Computed values

compound; symmetry; system; functional; remark; result
Ti9ZnIn2; #123; V_Ti[0] center (site 3 of 4), 24-atom simulation cell; DFT-LDA; -; near-Fermi-level density of states (DOS, window half-width ≈ 0.4 eV) 1.296 states/eV per atom
Hf5ZrRu6; #65; -; DFT (PBEsol); -; "near-Fermi-level density of states (DOS, window half-width ≈ 0.4 eV) 0.299 states/eV per atom; Hill-averaged shear modulus G_H 100.5 GPa; isotropic Young's modulus in the Voigt–Reuss–Hill (VRH) scheme 260.1 GPa; polycrystalline Poisson's ratio ν (Hill average) 0.294; longitudinal sound velocity v_l (polycrystalline) 5.097 km s⁻¹; isotropic aggregate V_S 2.751 km s⁻¹"
Sr2IrCoSi2; #115; Ru_Ir center, site fraction 1/4; r2SCAN meta-GGA; -; near-Fermi-level density of states (DOS, window half-width ≈ 0.4 eV) 0.519 states/eV per atom
Ti2CPb; C2/m; -; HSE12s; -; "near-Fermi-level density of states (DOS, window half-width ≈ 0.4 eV) 0.480 states/eV per atom; Hill-averaged shear modulus G_H 58.61 GPa; isotropic Young's modulus in the Voigt–Reuss–Hill (VRH) scheme 153.1 GPa; polycrystalline Poisson's ratio ν (Hill average) 0.306; longitudinal sound velocity v_l (polycrystalline) 4.976 km s⁻¹; isotropic aggregate V_S 2.631 km s⁻¹"
PdPtNiTe6; #149; -; DFT (PBEsol); -; "near-Fermi-level density of states (DOS, window half-width ≈ 0.4 eV) 0.473 states/eV per atom; alloy formation enthalpy from the P-31m parent compounds Pd2NiTe6 and Pt2NiTe6 1.188 meV atom⁻¹"
La2Au3AgAl4; #115; V_La[0] center, 30-atom simulation cell; SOGGA; -; near-Fermi-level density of states (DOS, window half-width ≈ 0.4 eV) 0.544 states/eV per atom
Ru2Al3; I4/mmm; Pb substituting for Ru, 1 in 18; GAM; -; near-Fermi-level density of states (DOS, window half-width ≈ 0.4 eV) 0.269 states/eV per atom
C40 TiSi2; -; -; DFT (PBEsol); -; near-Fermi-level density of states (DOS, window half-width ≈ 0.4 eV) 0.426 states/eV per atom
CaPt4Al6; #187; Al_Ca[0] center, 66-atom simulation cell; r2SCAN+SOC; -; near-Fermi-level density of states (DOS, window half-width ≈ 0.4 eV) 0.345 states/eV per atom
TiTa6Nb2; #164; Mo_Nb center, site fraction 1/8; HSE06 hybrid DFT; -; near-Fermi-level density of states (DOS, window half-width ≈ 0.4 eV) 1.043 states/eV per atom
CaPdAlSi2; #119; As_Si center, site fraction 1/18; DFT (PBEsol); -; near-Fermi-level density of states (DOS, window half-width ≈ 0.4 eV) 0.224 states/eV per atom
Mo1 Re1 S2 Te2; Imm2; neutral antisite sulfur on the rhenium sublattice, 24 atoms per supercell; DFT (PBEsol); -; near-Fermi-level density of states (DOS, window half-width ≈ 0.4 eV) 0.406 states/eV per atom
A15 Ta3Au; #223; vanadium substituting for Au, doped with 25% vanadium; DFT-LDA; -; near-Fermi-level density of states (DOS, window half-width ≈ 0.4 eV) 0.817 states/eV per atom
Hf4InN3; #194; H_i[0] center, 48-atom simulation cell; OFR2; doubtful; near-Fermi-level density of states (DOS, window half-width ≈ 0.4 eV) 0.256 states/eV per atom
TaW3S2Se6; #187; Sb_Se center (site 2 of 3), doped with 4.17% antimony; GFN1-xTB (tight binding); -; near-Fermi-level density of states (DOS, window half-width ≈ 0.4 eV) 0.391 states/eV per atom
Au3Ag12In; #123; -; MS-B86bl; -; near-Fermi-level density of states (DOS, window half-width ≈ 0.4 eV) 0.273 states/eV per atom
Ti4MoWSe2Te10; #8; -; optPBE-vdW; -; near-Fermi-level density of states (DOS, window half-width ≈ 0.4 eV) 0.782 states/eV per atom
Ta4CuGa; #124; O_i[0] center, 24-atom simulation cell; DFT (PBEsol); -; near-Fermi-level density of states (DOS, window half-width ≈ 0.4 eV) 0.654 states/eV per atom
NbCo4Ag; #216; Nb_Co[0] center, 24-atom simulation cell; r2SCAN+rVV10; -; "near-Fermi-level density of states (DOS, window half-width ≈ 0.4 eV) 0.891 states/eV per atom; near-E_F spin polarization -42.27 %; total magnetic moment per cell 20.48 Bohr magnetons; largest atomic spin magnetic moment 1.784 Bohr magnetons"
Cu3AsSe4; I-42m; -; MVS; doubtful: the average over energy may be far from the value at the Fermi level itself, and can even change the other way; near-Fermi-level density of states (DOS, window half-width ≈ 0.4 eV) 0.274 states/eV per atom
Sc3NiAu2; #123; -; HSE06 hybrid DFT; -; near-Fermi-level density of states (DOS, window half-width ≈ 0.4 eV) 0.525 states/eV per atom
MgPt5Pd2; #12; Ag_Pd center, site fraction 1/8; DFT (PBEsol); -; near-Fermi-level density of states (DOS, window half-width ≈ 0.4 eV) 0.924 states/eV per atom
BaSrMg4; #216; Ba_i[0] center, 24-atom simulation cell; r2SCAN meta-GGA; -; near-Fermi-level density of states (DOS, window half-width ≈ 0.4 eV) 0.714 states/eV per atom
ScPt2Ga7; Fmmm; Sn substituting for Ga (12-fold site), 1 in 21; r2SCAN meta-GGA; -; near-Fermi-level density of states (DOS, window half-width ≈ 0.4 eV) 0.258 states/eV per atom
Mo3Cu4Al4; Cm; -; DFT (PBEsol); -; near-Fermi-level density of states (DOS, window half-width ≈ 0.4 eV) 0.529 states/eV per atom
In2PSb; #156; Sn_P center, site fraction 1/9; r2SCAN meta-GGA; -; near-Fermi-level density of states (DOS, window half-width ≈ 0.4 eV) 0.162 states/eV per atom
Al2AsSb; #8; Sn_Sb center (site 1 of 3), site fraction 1/8; r2SCAN meta-GGA; -; near-Fermi-level density of states (DOS, window half-width ≈ 0.4 eV) 0.295 states/eV per atom
Ba5Ga5Sn; #187; Si_Ga center (3-fold site), site fraction 1/20; rev-vdW-DF2; -; near-Fermi-level density of states (DOS, window half-width ≈ 0.4 eV) 0.408 states/eV per atom
NbMoS2Se2; #25; H_i[0] center, 24-atom simulation cell; GFN1-xTB (tight binding); -; near-Fermi-level density of states (DOS, window half-width ≈ 0.4 eV) 0.686 states/eV per atom
Ta2W2Mo; R-3m; -; r2SCAN+SOC; -; near-Fermi-level density of states (DOS, window half-width ≈ 0.4 eV) 0.565 states/eV per atom
MgZrRh; #129; Pb_Mg center, site fraction 1/18; r2SCAN meta-GGA; -; near-Fermi-level density of states (DOS, window half-width ≈ 0.4 eV) 0.566 states/eV per atom
TaV2W2Si10; I4/mmm; -; rMS-RPBEl; -; near-Fermi-level density of states (DOS, window half-width ≈ 0.4 eV) 0.280 states/eV per atom